DFT results

Q: What does r²SCAN+rVV10 give for CsPd5TlTe2 (P4/mmm)?
A: The volume per atom is 23.0 Å³ per atom.